Crystal, Space group, Case, Functional, Electronic DOS in a window of about ±0.2 eV centered on the Fermi energy [states/eV per atom]
MnP-type PdSi, Pnma, at 3 GPa, DFT (LDA), 0.227